Calculated properties

Compound, Case, Functional, Remark, Result
clean (100)-oriented TiN surface, "GaCl3 adsorbed on a full inhibitor layer of aniline (bound by aniline → C6H6N* + ½ H2; 4.5 per nm²), less one molecule per cell,, supercell area of 1.78 nm²", rev-vdW-DF2//r2SCAN+rVV10, not checked against measurements, molecular adsorption energy (negative if bound) -1.53 eV
amorphous SiO2 with 4.1 OH per nm², "reaction O-H* + Ru(tmm)(CO)3 → O-Ru(CO)3(tmm·H)* (Ru(tmm)(CO)3 = tricarbonyl(trimethylenemethane)ruthenium) at a full inhibitor layer of phenylphosphonic acid (bound by PhPO3H2 + OH* → PC6H6O3* + H2O; 3.4 per nm²), less one molecule per cell,, 1.45 nm² cell", HSE06-D3(BJ)//r2SCAN+rVV10, not checked against measurements; one patch of a glass that a learned potential made; the slab has a lower form, "ΔE_TS (vs. separated reactants) 0.83 eV; surface reaction barrier starting from the adsorbed state 1.70 eV; change in transition-state energy on inhibition, inhibited minus uninhibited, most favourable site on each surface 0.71 eV; energy change of reaction from isolated reactants to adsorbed products 0.04 eV"
amorphous WO3 with 4.1 OH per nm² (a model of tungsten's native oxide), "reaction C5H13O3Si* + H2O → C5H14O3Si + OH* at a full inhibitor layer of trimethoxy(propyl)silane (bound by Si(nPr)(OMe)3 + H* → SiC5H13O2* + CH4O; 2.0 per nm²), 1.46 nm² cell, gas at 10 Pa", transition-state theory on optB88-vdW//r2SCAN+rVV10, r2SCAN+rVV10 missed its lab check on layers' densities and losses; a higher saddle may lie on the way; one patch of a glass that a learned potential made; with estimated vibrations, log10 of the rate constant from the adsorbed state in s⁻¹ at 250 °C -2.1
0.25 ML O(hcp)/Ru(0001) in the (2×2) phase, "tricarbonyl(trimethylenemethane)ruthenium adsorbed on a full inhibitor layer of (dimethylamino)trimethylsilane (bound by SiMe3(NMe2) → SiC3H9* + C2H6N*; 1.1 per nm²), less one molecule per cell,, supercell area of 1.76 nm²", transition-state theory on optB88-vdW//r2SCAN+rVV10, not checked against measurements; with estimated vibrations, k_B T² d ln k_des/dT for molecular desorption at 250 °C 2.38 eV; log10 k_des (k_des in s⁻¹) for desorption of the intact molecule at 150 °C -7.6; log10 k_des (k_des in s⁻¹) for desorption of the intact molecule at 250 °C -2.2; log10 k_des (k_des in s⁻¹) for desorption of the intact molecule at 350 °C 1.5
bare Cu(111), "Si(NCO)4 adsorbed on a full inhibitor layer of butanethiol (bound by BuSH → C4H9S* + ½ H2; 6.1 per nm²), 1.48 nm² cell, gas at 10 Pa", transition-state theory on optB88-vdW//r2SCAN+rVV10, not checked against measurements; with estimated vibrations, "log10 of the equilibrium site occupancy (fraction of sites) by the intact molecule at 250 °C, neglecting reactions -9.2"
"Si(100)-(2×1), with one NH2 and one H on each dimer, and every NH2 on the same side of the row", "reaction N-H* + HfCl4 → N-HfCl3* + HCl at a full inhibitor layer of butanethiol (bound by BuSH + NH2* → C4H9S* + NH3; 3.4 per nm²), less one molecule per cell,, 1.18 nm² cell, gas at 10 Pa", transition-state theory on optB88-vdW//r2SCAN+rVV10, "not checked against measurements; from a constrained structure, not a true saddle; with estimated vibrations", "log10 of the net rate per site in s⁻¹ at 150 °C, ignoring competing reactions -3.8; log10 of the net rate per site in s⁻¹ at 250 °C, ignoring competing reactions -0.5; log10 of the net rate per site in s⁻¹ at 350 °C, ignoring competing reactions -0.1"
clean tungsten (110) surface, "reaction W(CO)6 → W(CO)5* + CO* at a full inhibitor layer of butanethiol (bound by BuSH → C4H9S* + ½ H2; 6.1 per nm²), 10 Pa gas pressure, 1.48 nm² cell", transition-state theory on rev-vdW-DF2//r2SCAN+rVV10, "not checked against measurements; from a constrained structure, not a true saddle; other bonds change too; the final products' energy is unknown; the inhibitors move aside, over an unknown barrier; the top may be a constrained point on the way into the layer; with estimated vibrations", "log10 of the net rate per site in s⁻¹ at 150 °C, ignoring competing reactions -69.9; log10 of the net rate per site in s⁻¹ at 250 °C, ignoring competing reactions -57.3; log10 of the net rate per site in s⁻¹ at 350 °C, ignoring competing reactions -48.6"
amorphous HfO2 with 6.7 OH per 100 Å² of surface, "reaction C2H6ClOSi* + H* → C2H7ClOSi at a full inhibitor layer of dichlorodimethylsilane (bound by SiMe2Cl2 + H* → SiC2H6Cl* + HCl; 3.3 per nm²), supercell area of 1.19 nm²", transition-state theory on rev-vdW-DF2//r2SCAN+rVV10, r2SCAN+rVV10 missed its lab check on layers' densities and losses; one patch of a glass that a learned potential made, Arrhenius activation energy for desorption of the gaseous product at 250 °C 0.70 eV; log10(k_des/s⁻¹) of the gaseous product at 250 °C 11.6
amorphous Al2O3 with 7.2 OH per 100 Å² of surface, "WF6 adsorbed on a full inhibitor layer of (dimethylamino)trimethylsilane (bound by SiMe3(NMe2) + H* → SiC3H9* + C2H7N; 2.7 per nm²), supercell area of 1.11 nm²", transition-state theory on r2SCAN+rVV10, not checked against measurements; one patch of a glass that a learned potential made; the slab has a lower form; with estimated vibrations, k_B T² d ln k_des/dT for molecular desorption at 400 °C 0.31 eV; log10 of the frequency factor for molecular desorption in s⁻¹ at 400 °C 15.5; log10 k_des (k_des in s⁻¹) for desorption of the intact molecule at 250 °C 12.4; log10 k_des (k_des in s⁻¹) for desorption of the intact molecule at 400 °C 13.1
p(2×2) asymmetric-dimer structure of clean Ge(100), "reaction Ge2H6 → GeH2(GeH3)* + H*, 10 Pa gas pressure, 1.28 nm² cell", transition-state theory on optB88-vdW//r2SCAN+rVV10, "r2SCAN+rVV10 missed its lab check on sticking probabilities; a lower path may exist; the product can fall back, so it assumes a further step that takes 1 s", "log10 of the net rate per site in s⁻¹ at 150 °C, ignoring competing reactions 0.8; log10 of the net rate per site in s⁻¹ at 250 °C, ignoring competing reactions 0.3; log10 of the net rate per site in s⁻¹ at 350 °C, ignoring competing reactions -1.5; log10 of the net rate per site in s⁻¹ at 450 °C, ignoring competing reactions -3.0"
a-MoO3 with 4.1 OH/nm² (Mo native oxide model), "MoCl5 adsorbed on a full inhibitor layer of acetic acid (bound by AcOH + OH* → C2H3O2* + H2O; 4.1 per nm²), less one molecule per cell,, 10 Pa gas pressure, 1.46 nm² cell", transition-state theory on r2SCAN+rVV10, not checked against measurements; a structure isn't fully relaxed; one patch of a glass that a learned potential made; the reference layer relaxed to a lower form; with estimated vibrations, "log10 of the equilibrium site occupancy (fraction of sites) by the intact molecule at 400 °C, neglecting reactions -7.0"
clean molybdenum (110) surface, "bis(cyclopentadienyl)cobalt adsorbed, supercell area of 1.12 nm²", rev-vdW-DF2//r2SCAN+rVV10, this method missed its lab check on desorption; crowded by its periodic images; the adsorbed molecule has a nearly broken bond, molecular adsorption energy (negative if bound) -4.32 eV